DFT results

| compound | case | theory | remark | result |
|---|---|---|---|---|
| an isolated pair of neutral S and K atoms | lowest electronic state found, relative to the separate atoms | scalar-relativistic PBE0 | not checked against measurements | interaction energy (0.15 Å apart) 10690.7 eV; interaction energy (0.2 Å apart) 6135.3 eV; interaction energy (0.25 Å apart) 3894.3 eV; interaction energy (0.3 Å apart) 2692.9 eV; interaction energy (0.35 Å apart) 1875.9 eV; interaction energy (0.4 Å apart) 1328.5 eV |
| an isolated pair of neutral Fe and Tc atoms | lowest electronic state found, relative to the separate atoms | scalar-relativistic MP2 | not checked against measurements; far from CCSD(T), as second order isn't enough | interaction energy (1.2 Å apart) 27.33 eV; interaction energy (1.3 Å apart) 10.98 eV; interaction energy (1.4 Å apart) 1.371 eV; interaction energy (1.6 Å apart) -5.853 eV |
| isolated neutral Al–Cu diatomic system | lowest-energy state found, with respect to the isolated atoms | scalar-relativistic ωB97M-V | not checked against measurements | interaction energy (0.2 Å apart) 7201.4 eV; interaction energy (0.25 Å apart) 4576.6 eV; interaction energy (0.3 Å apart) 2987.8 eV; interaction energy (0.35 Å apart) 2021.7 eV; interaction energy (0.4 Å apart) 1411.1 eV; interaction energy (0.45 Å apart) 1010.8 eV |
| isolated neutral Sn–Pb diatomic system | lowest-energy state found, with respect to the isolated atoms | scalar-relativistic LDA | not checked against measurements | interaction energy (0.4 Å apart) 8849.5 eV; interaction energy (0.45 Å apart) 6205.6 eV; interaction energy (0.5 Å apart) 4507.1 eV; interaction energy (0.6 Å apart) 2540.3 eV; interaction energy (0.7 Å apart) 1474.3 eV; interaction energy (0.8 Å apart) 886.3 eV |
| isolated neutral Be–Pd diatomic system | lowest-energy state found, with respect to the isolated atoms | scalar-relativistic CCSD(T) | not checked against measurements | interaction energy (1.5 Å apart) -0.252 eV; interaction energy (1.6 Å apart) -1.302 eV |
| isolated neutral Tc–I diatomic system | lowest-energy state found, with respect to the isolated atoms | scalar-relativistic PBE0 | not checked against measurements | interaction energy (1.4 Å apart) 51.02 eV; interaction energy (1.5 Å apart) 33.18 eV; interaction energy (1.6 Å apart) 20.93 eV; interaction energy (1.8 Å apart) 6.943 eV; interaction energy (2 Å apart) 0.741 eV; interaction energy (2.2 Å apart) -1.856 eV |
| an isolated pair of neutral Y and Tl atoms | lowest electronic state found, relative to the separate atoms | scalar-relativistic r²SCAN | not checked against measurements; lacks spin-orbit coupling, which matters here | interaction energy (1.8 Å apart) 12.30 eV; interaction energy (2 Å apart) 5.363 eV; interaction energy (2.2 Å apart) 1.882 eV; interaction energy (2.4 Å apart) -0.052 eV; interaction energy (2.6 Å apart) -0.977 eV |
| an isolated pair of neutral Cl and Co atoms | lowest electronic state found, relative to the separate atoms | scalar-relativistic MP2 | not checked against measurements | interaction energy (1.8 Å apart) -3.040 eV |
| isolated neutral As–I diatomic system | lowest-energy state found, with respect to the isolated atoms | scalar-relativistic MP2 | not checked against measurements | interaction energy (0.8 Å apart) 522.1 eV; interaction energy (0.9 Å apart) 320.9 eV; interaction energy (1 Å apart) 203.3 eV; interaction energy (1.1 Å apart) 133.0 eV; interaction energy (1.2 Å apart) 88.80 eV; interaction energy (1.3 Å apart) 59.69 eV |
| isolated neutral Zr–Hg diatomic system | lowest-energy state found, with respect to the isolated atoms | scalar-relativistic Hartree-Fock | not checked against measurements | interaction energy (0.35 Å apart) 10777.3 eV; interaction energy (0.4 Å apart) 7422.0 eV; interaction energy (0.45 Å apart) 5194.4 eV; interaction energy (0.5 Å apart) 3696.0 eV; interaction energy (0.6 Å apart) 2019.9 eV; interaction energy (0.7 Å apart) 1184.4 eV |
| an isolated pair of neutral Mg and Pt atoms | lowest electronic state found, relative to the separate atoms | scalar-relativistic Hartree-Fock | not checked against measurements | interaction energy (0.25 Å apart) 8850.5 eV; interaction energy (0.3 Å apart) 5657.3 eV; interaction energy (0.35 Å apart) 3803.1 eV; interaction energy (0.4 Å apart) 2658.7 eV; interaction energy (0.45 Å apart) 1901.2 eV; interaction energy (0.5 Å apart) 1380.1 eV |
| isolated neutral Se–Cd diatomic system | lowest-energy state found, with respect to the isolated atoms | scalar-relativistic LDA | not checked against measurements | interaction energy (0.3 Å apart) 9867.3 eV; interaction energy (0.35 Å apart) 6645.5 eV; interaction energy (0.4 Å apart) 4700.6 eV; interaction energy (0.45 Å apart) 3328.1 eV; interaction energy (0.5 Å apart) 2374.9 eV; interaction energy (0.6 Å apart) 1312.4 eV |
| an isolated pair of neutral As and Xe atoms | lowest electronic state found, relative to the separate atoms | scalar-relativistic LDA | not checked against measurements | interaction energy (0.7 Å apart) 866.1 eV; interaction energy (0.8 Å apart) 527.0 eV; interaction energy (0.9 Å apart) 326.9 eV; interaction energy (1 Å apart) 210.6 eV; interaction energy (1.1 Å apart) 140.5 eV; interaction energy (1.2 Å apart) 95.71 eV |
| neutral N atom interacting with a second neutral N atom in vacuum | lowest-energy state found, with respect to the isolated atoms | scalar-relativistic r²SCAN | not checked against measurements | interaction energy (0.6 Å apart) 63.51 eV; interaction energy (0.7 Å apart) 24.23 eV; interaction energy (0.8 Å apart) 4.408 eV; interaction energy (0.9 Å apart) -4.961 eV; interaction energy (1 Å apart) -8.730 eV |
| isolated neutral Cu–La diatomic system | lowest-energy state found, with respect to the isolated atoms | scalar-relativistic MP2 | not checked against measurements | interaction energy (0.45 Å apart) 3200.5 eV; interaction energy (0.5 Å apart) 2289.8 eV; interaction energy (0.6 Å apart) 1264.4 eV; interaction energy (0.7 Å apart) 737.2 eV; interaction energy (0.8 Å apart) 435.0 eV; interaction energy (0.9 Å apart) 256.4 eV |
| isolated neutral Ca–W diatomic system | lowest-energy state found, with respect to the isolated atoms | scalar-relativistic ωB97M-V | not checked against measurements; lacks spin-orbit coupling, which matters here | interaction energy (1.6 Å apart) 9.840 eV; interaction energy (1.8 Å apart) 4.146 eV; interaction energy (2 Å apart) 2.024 eV; interaction energy (2.2 Å apart) 0.945 eV; interaction energy (2.4 Å apart) -0.096 eV; interaction energy (2.6 Å apart) -0.692 eV |
| isolated neutral B–Bi diatomic system | lowest-energy state found, with respect to the isolated atoms | scalar-relativistic CCSD(T) | not checked against measurements | interaction energy (0.3 Å apart) 2731.0 eV; interaction energy (0.35 Å apart) 1861.6 eV; interaction energy (0.4 Å apart) 1312.7 eV; interaction energy (0.45 Å apart) 955.2 eV; interaction energy (0.5 Å apart) 711.0 eV; interaction energy (0.6 Å apart) 408.1 eV |
| isolated neutral Sr–Bi diatomic system | lowest-energy state found, with respect to the isolated atoms | scalar-relativistic PBE0 | not checked against measurements | interaction energy (0.35 Å apart) 10668.1 eV; interaction energy (0.4 Å apart) 7363.1 eV; interaction energy (0.45 Å apart) 5168.8 eV; interaction energy (0.5 Å apart) 3701.8 eV; interaction energy (0.6 Å apart) 2044.5 eV; interaction energy (0.7 Å apart) 1210.3 eV |
| isolated neutral S–Pd diatomic system | lowest-energy state found, with respect to the isolated atoms | scalar-relativistic LDA | not checked against measurements | interaction energy (1.2 Å apart) 35.09 eV; interaction energy (1.3 Å apart) 20.15 eV; interaction energy (1.4 Å apart) 10.66 eV; interaction energy (1.5 Å apart) 4.591 eV; interaction energy (1.6 Å apart) 0.739 eV; interaction energy (1.8 Å apart) -3.025 eV |
| isolated neutral Ti–Mn diatomic system | lowest-energy state found, with respect to the isolated atoms | scalar-relativistic r²SCAN | not checked against measurements; r2SCAN's free Ti atom has a configuration that isn't the lowest in CCSD(T) | interaction energy (1.4 Å apart) 1.889 eV; interaction energy (1.5 Å apart) 0.205 eV; interaction energy (1.6 Å apart) -0.791 eV; interaction energy (1.8 Å apart) -1.338 eV |
| isolated neutral Re–Au diatomic system | lowest-energy state found, with respect to the isolated atoms | scalar-relativistic CCSD(T) | not checked against measurements; lacks spin-orbit coupling, which matters here | interaction energy (2 Å apart) 2.113 eV; interaction energy (2.2 Å apart) -0.595 eV; interaction energy (2.4 Å apart) -1.576 eV |
| an isolated pair of neutral Mo and Pd atoms | lowest electronic state found, relative to the separate atoms | scalar-relativistic CCSD(T) | not checked against measurements; less sure, as one determinant describes the pair poorly | interaction energy (1.8 Å apart) 2.727 eV; interaction energy (2 Å apart) -0.276 eV; interaction energy (2.2 Å apart) -1.072 eV |
| isolated neutral Co–Se diatomic system | lowest-energy state found, with respect to the isolated atoms | scalar-relativistic LDA | not checked against measurements | interaction energy (1.2 Å apart) 33.06 eV; interaction energy (1.3 Å apart) 18.45 eV; interaction energy (1.4 Å apart) 9.315 eV; interaction energy (1.5 Å apart) 3.591 eV; interaction energy (1.6 Å apart) -0.160 eV; interaction energy (1.8 Å apart) -3.838 eV |
| isolated neutral B–Mo diatomic system | lowest-energy state found, with respect to the isolated atoms | scalar-relativistic MP2 | not checked against measurements | interaction energy (1.5 Å apart) -0.911 eV; interaction energy (1.6 Å apart) -1.692 eV |
| isolated neutral In–W diatomic system | lowest-energy state found, with respect to the isolated atoms | scalar-relativistic r²SCAN | not checked against measurements; lacks spin-orbit coupling, which matters here | interaction energy (1.1 Å apart) 176.2 eV; interaction energy (1.2 Å apart) 116.1 eV; interaction energy (1.3 Å apart) 77.11 eV; interaction energy (1.4 Å apart) 50.98 eV; interaction energy (1.5 Å apart) 33.67 eV; interaction energy (1.6 Å apart) 22.19 eV |
| isolated neutral Mn–La diatomic system | lowest-energy state found, with respect to the isolated atoms | scalar-relativistic LDA | not checked against measurements | interaction energy (1.3 Å apart) 25.12 eV; interaction energy (1.4 Å apart) 12.94 eV; interaction energy (1.5 Å apart) 5.462 eV; interaction energy (1.6 Å apart) 1.049 eV; interaction energy (1.8 Å apart) -2.880 eV; interaction energy (2 Å apart) -3.634 eV |
| isolated neutral Se–Kr diatomic system | lowest-energy state found, with respect to the isolated atoms | scalar-relativistic Hartree-Fock | not checked against measurements | interaction energy (3.5 Å apart) 0.089 eV |
| an isolated pair of neutral Ti and Cd atoms | lowest electronic state found, relative to the separate atoms | scalar-relativistic Hartree-Fock | not checked against measurements | interaction energy (2.2 Å apart) 2.851 eV; interaction energy (2.4 Å apart) 1.734 eV; interaction energy (2.6 Å apart) 1.160 eV |
| an isolated pair of neutral H and Zn atoms | lowest electronic state found, relative to the separate atoms | scalar-relativistic r²SCAN | not checked against measurements | interaction energy (0.05 Å apart) 5920.5 eV; interaction energy (0.07 Å apart) 3725.2 eV; interaction energy (0.1 Å apart) 2193.7 eV; interaction energy (0.125 Å apart) 1540.1 eV; interaction energy (0.15 Å apart) 1132.5 eV; interaction energy (0.2 Å apart) 660.1 eV |
| isolated neutral C–Mo diatomic system | lowest-energy state found, with respect to the isolated atoms | scalar-relativistic r²SCAN | not checked against measurements | interaction energy (0.4 Å apart) 1002.1 eV; interaction energy (0.45 Å apart) 724.4 eV; interaction energy (0.5 Å apart) 537.2 eV; interaction energy (0.6 Å apart) 309.6 eV; interaction energy (0.7 Å apart) 180.6 eV; interaction energy (0.8 Å apart) 104.4 eV |
| isolated neutral Rb–I diatomic system | lowest-energy state found, with respect to the isolated atoms | scalar-relativistic PBE0 | not checked against measurements | interaction energy (0.7 Å apart) 990.4 eV; interaction energy (0.8 Å apart) 603.2 eV; interaction energy (0.9 Å apart) 383.1 eV; interaction energy (1 Å apart) 254.7 eV; interaction energy (1.1 Å apart) 175.1 eV; interaction energy (1.2 Å apart) 122.7 eV |
| isolated neutral Sc–Tl diatomic system | lowest-energy state found, with respect to the isolated atoms | scalar-relativistic r²SCAN | not checked against measurements; lacks spin-orbit coupling, which matters here | interaction energy (1.6 Å apart) 17.62 eV; interaction energy (1.8 Å apart) 7.996 eV; interaction energy (2 Å apart) 3.196 eV; interaction energy (2.2 Å apart) 0.733 eV; interaction energy (2.4 Å apart) -0.562 eV; interaction energy (2.6 Å apart) -1.142 eV |